Computed values

- 3C-SiC (F-43m) with Ge on 1.56% of the Si sites (7.6×10²⁰ cm⁻³), periodic array of neutral dopants, at the undoped r2SCAN lattice, no spin-orbit coupling: TASK on r²SCAN geometries (remark: not checked against measurements) number of free carriers each dopant contributes to the host bands 0.00
- nitrogen-doped germanium (Fd-3m) with a substitutional dopant concentration of 8.1×10²⁰ cm⁻³ (1.85 at.%), periodic neutral impurities, r2SCAN lattice of the undoped host, spin-orbit coupling neglected, conduction band minimum taken at the L point: LAK on r²SCAN geometries (remark: not checked against measurements; one dopant per cell can't show mixed charge states) number of free carriers each dopant contributes to the host bands 0.00
- 4H-SiC (P63mc) doped with nitrogen to 3.0×10²¹ cm⁻³ (6.25% of the silicon sites), dopants: neutral and periodic, site: quasi-cubic, neighbors: 4 C, lattice: undoped r2SCAN, site symmetry: m, SOC: off: r2SCAN (remark: not checked against measurements; another form is close in energy, and other methods may prefer it; one dopant per cell can't show mixed charge states) number of free carriers each dopant contributes to the host bands 0.00
- In2O3 (cubic, Ia-3) with a substitutional Tl content of 9.5×10²⁰/cm³ (3.12% of In lattice sites), periodic supercell, dopant charge state q = 0, site next to 6 O, undoped r2SCAN cell parameters, site point group 2, SOC not included: HSE06 on r²SCAN geometries (remark: not checked against measurements; another form is close in energy, and other methods may prefer it) number of free carriers each dopant contributes to the host bands 0.00
- 2H-phase MoTe2 (P63/mmc) with 4.17% Re-for-Mo substitution (dopant concentration 5.4×10²⁰ cm⁻³), bulk layered crystal, periodic array of neutral dopants, at the undoped r2SCAN+rVV10 lattice, site symmetry mm2, no spin-orbit coupling: r²SCAN on r²SCAN+rVV10 geometries (remark: not checked against measurements; another form is close in energy, and other methods may prefer it; one dopant per cell can't show mixed charge states) number of free carriers each dopant contributes to the host bands 0.00
- heavily cerium-doped SnO2 (P42/mnm) with 3.12% tin-site substitution (8.6×10²⁰ cm⁻³), neutral dopants arranged periodically, fixed undoped r2SCAN cell, without spin-orbit interaction: HSE06 on r²SCAN geometries (remark: not checked against measurements) number of free carriers each dopant contributes to the host bands 0.00, calculated band gap E_g of the undoped host 2.827 eV, energy separation of filled and empty bands in the doped crystal at the calculated k-points 3.015 eV
- F-43m SiGe containing 8.7×10²⁰ cm⁻³ of N_Si defects (3.7% of Si sites), ordered alloy, neutral dopants in a periodic supercell, undoped r2SCAN lattice parameters, without SOC: TASK on r²SCAN geometries (remark: not checked against measurements; one dopant per cell can't show mixed charge states) number of free carriers each dopant contributes to the host bands 0.00
- Y-substituted InAs (F-43m, In-site dopant fraction 6.25%, dopant concentration 1.1×10²¹ cm⁻³), ordered doping with neutral centers, lattice parameters constrained to undoped r2SCAN+rVV10 values, excluding spin-orbit coupling: LAK on r²SCAN geometries (remark: not checked against measurements) number of free carriers each dopant contributes to the host bands 0.00
- hexagonal ZnO (P63mc) with S substituting for 6.25% of the O atoms (2.6×10²¹ cm⁻³), neutral dopants arranged periodically, fixed undoped r2SCAN cell, without spin-orbit interaction: LAK on r²SCAN geometries (remark: not checked against measurements) number of free carriers each dopant contributes to the host bands 0.00
- germanium-doped silicon (Fd-3m) with a substitutional dopant concentration of 2.3×10²⁰ cm⁻³ (0.463 at.%), neutral dopants arranged periodically, fixed undoped r2SCAN cell, without spin-orbit interaction: TASK on r²SCAN geometries (remark: not checked against measurements; the relaxation didn't fully converge) number of free carriers each dopant contributes to the host bands 0.00
- 4H-SiC (P63mc) doped with germanium to 1.3×10²¹ cm⁻³ (2.78% of the silicon sites), neutral dopants periodically arranged on hexagonal sites (4 C neighbors, symmetry 3m), undoped lattice constants from r2SCAN, SOC omitted: TASK on r²SCAN geometries (remark: not checked against measurements; another form is close in energy, and other methods may prefer it) number of free carriers each dopant contributes to the host bands 0.00
- 4H-SiC (P63mc) doped with tin to 1.0×10²¹ cm⁻³ (2.08% of the silicon sites), neutral dopants periodically arranged on hexagonal sites (4 C neighbors, symmetry 3m), undoped lattice constants from r2SCAN, SOC omitted: HSE06 on r²SCAN geometries (remark: not checked against measurements; another form is close in energy, and other methods may prefer it) number of free carriers each dopant contributes to the host bands 0.00, energy separation of filled and empty bands in the doped crystal at the calculated k-points 3.116 eV
- F-43m SiGe containing 3.7×10²⁰ cm⁻³ of N_Ge defects (1.56% of Ge sites), ordered alloy, periodic neutral dopants on 3m-symmetry sites, pristine r2SCAN cell, no SOC: TASK on r²SCAN geometries (remark: not checked against measurements; one dopant per cell can't show mixed charge states) number of free carriers each dopant contributes to the host bands 0.00
- S-doped β-Ga2O3 (C2/m, 2.78% of O sites substituted, 1.6×10²¹ cm⁻³), periodic array of neutral dopants, site beside 3 Ga (1 of them tetrahedral), at the undoped r2SCAN lattice, no spin-orbit coupling: HSE06 on r²SCAN geometries (remark: not checked against measurements) number of free carriers each dopant contributes to the host bands 0.00, calculated band gap E_g of the undoped host 4.149 eV, energy separation of filled and empty bands in the doped crystal at the calculated k-points 3.595 eV
- β-Ga2O3 (C2/m) with W on 4.17% of the Ga sites (1.6×10²¹ cm⁻³), periodic array of neutral dopants, site beside 6 O, at the undoped r2SCAN lattice, site symmetry m, no spin-orbit coupling: TASK on r²SCAN geometries (remark: not checked against measurements; one dopant per cell can't show mixed charge states) number of free carriers each dopant contributes to the host bands 0.00
- 4H-SiC (P63mc) doped with indium to 1.3×10²¹ cm⁻³ (2.78% of the carbon sites), neutral dopants periodically arranged on hexagonal sites (4 Si neighbors, symmetry 3m), undoped lattice constants from r2SCAN, SOC omitted: r2SCAN (remark: not checked against measurements; another form is close in energy, and other methods may prefer it; one dopant per cell can't show mixed charge states) number of free carriers each dopant contributes to the host bands 0.00